arsenic vacancy with O added, close to the interface between Al2O3 and As-terminated In0.5Ga0.5As(001), 1.1 Å inside the In0.5Ga0.5As from interface 1, where its top As-terminated (001) surface meets Al2O3 by HSE06 (remark: one site in one model; one charge is only metastable; this method missed its lab check) -> (+1/0) charge transition level above the VBM of In0.5Ga0.5As 1.03 eV